DFT results

1. Y on B's site in free-standing monolayer h-BN: r2SCAN+rVV10 (remark: the electrons may not be bound; such values missed their lab check) trap level E_t − E_v (1-/0) 4.20 eV, (0/-1) charge transition level relative to the vacuum level -1.84 eV
2. bixbyite Dy₂O₃, Dy-site Au, Wyckoff 24d, CN = 6 (O), d_avg = 2.28 Å: HSE06 (remark: spin-orbit coupling matters here, and is left out; less sure for a partly filled d or f shell; the host's gap may be too narrow) trap level E_t − E_v (2-/0) 2.79 eV, trap depth E_c − E_t (2-/0) 2.68 eV
3. 4H-SiC, (B_{C} + Be_{Si}) complex, most stable configuration of each charge state: DD-r2SCAN (remark: the pair may not be bound; not checked against measurements) trap level E_t − E_v (3-/2-) 3.28 eV, dε(-2/-3)/dP, referenced to the VBM 5 meV/GPa, shift per unit pressure of the (-2/-3) trap depth measured from the conduction band edge, E_C − E_T -2 meV/GPa
4. α-Al2O3 (space group R-3c), interstitial Cu, net spin 1 μB at charge +2 and 0 μB at charge +1: HSE06 trap level E_t − E_v (1+/2+) 2.83 eV, trap depth E_c − E_t (1+/2+) 5.28 eV
5. monoclinic ZrO2 (space group P21/c), Tc on Zr's site, net spin 1 μB at charge -2 and 2 μB at charge -3: r2SCAN (remark: the spin is unsure; one charge is never the lowest (negative U); one charge would lose its carrier to a band; this method missed its lab check) trap level E_t − E_v (3-/2-) 4.26 eV, trap depth E_c − E_t (3-/2-) -0.11 eV
6. an adatom of N on free-standing monolayer 1T-HfSe2: dielectric-dependent range-separated hybrid r2SCAN (remark: the same atoms are lower as another defect; such values missed their lab check) trap level E_t − E_v (0/1+) 0.61 eV, trap depth E_c − E_t (0/1+) 1.44 eV, (+1/0) charge transition level relative to the vacuum level -5.88 eV
7. ordered Hf0.5Zr0.5O2 (space group P21, monoclinic), point defect Pd_{Hf}, ordered phase of the alloy: HSE06 (remark: less sure for a partly filled d or f shell; a charge may not be stable; the host's gap may be too narrow) trap level E_t − E_v (0/1+) 0.83 eV, trap depth E_c − E_t (0/1+) 4.90 eV
8. cubic ordered In0.75Al0.25As (space group P-43m, cubic), point defect Li_{In}, ordered phase of the alloy: HSE06 (remark: spin-orbit coupling matters here, and is left out; may be too deep; a charge may not be stable) trap level E_t − E_v (1-/0) 0.22 eV, trap depth E_c − E_t (1-/0) 0.82 eV, trap level E_t − E_v (2-/1-) 0.39 eV, trap depth E_c − E_t (2-/1-) 0.64 eV
9. rutile TiO2, point defect Zn_{Ti}, spin-polarized, total moment 1 μB at charge state -1 and 0 μB at charge state -2: HSE06 (remark: one charge is never the lowest (negative U); depends on the cell's size; the host itself traps this carrier about as well) trap level E_t − E_v (2-/1-) 0.32 eV, trap depth E_c − E_t (2-/1-) 3.10 eV
10. triclinic ordered GeSe0.75S0.25 (space group P-1, triclinic), point defect Si_{S}, ordered phase of the alloy: DD-RSH-CAM (remark: may be too deep; a charge may not be stable) trap level E_t − E_v (1-/0) 0.59 eV, trap depth E_c − E_t (1-/0) 0.82 eV, trap level E_t − E_v (2-/1-) 0.61 eV, trap depth E_c − E_t (2-/1-) 0.80 eV
11. tetragonal ordered Mg0.5Zn0.5Se (space group P-4m2, tetragonal), vanadium substitutional on zinc, ordered phase of the alloy: r2SCAN+rVV10 with HSE06 band edges (remark: less sure for a partly filled d or f shell; the host's gap may be too narrow; this method missed its lab check) trap level E_t − E_v (0/1+) 1.70 eV, trap depth E_c − E_t (0/1+) 1.25 eV
12. wurtzite GaN (space group P63mc), Ge on Ga's site next to a vacancy of N, net spin 1 μB at charge +1 and 0 μB at charge 0: r2SCAN (remark: this method missed its lab check) trap level E_t − E_v (0/1+) 1.92 eV, trap depth E_c − E_t (0/1+) 0.45 eV
13. extra Tl atom in porous OSG (SiCOH) with CH3:Si = 2:3, mean over the most stable site of each cell: PBEsol on r2SCAN geometries (remark: not checked against measurements; the glass is a bond-switching model) trap level E_t − E_v (0/1+) 4.14 eV
14. monoclinic Ga2O3, (Ca_{Ga} + v_{O}) complex, CN(O site) = 3 Ga at 1.91 Å on average, CN(Ga site) = 6 O at 2.00 Å on average, total moment 1 μ_B in the +2 charge state and 0 μ_B in the +1 charge state, using the metastable structure of the +2 charge state: DD-r2SCAN trap level E_t − E_v (1+/2+) 1.02 eV, trap depth E_c − E_t (1+/2+) 4.52 eV
15. single interstitial Ge atom in a-Ta2O5, mean over the most stable site of each cell: r2SCAN (remark: not checked against measurements; a learned potential made the glass; a charge between them is left out, as it didn't stay on the guest) trap level E_t − E_v (2+/4+) 2.13 eV
16. cubic ordered ZnSe0.25S0.75 (space group P-43m, cubic), point defect Nb_{Zn}, ordered phase of the alloy: HSE06 (remark: less sure for a partly filled d or f shell; the host's gap may be too narrow) trap level E_t − E_v (1+/2+) 0.68 eV, trap depth E_c − E_t (1+/2+) 2.36 eV, trap level E_t − E_v (0/1+) 2.51 eV, trap depth E_c − E_t (0/1+) 0.52 eV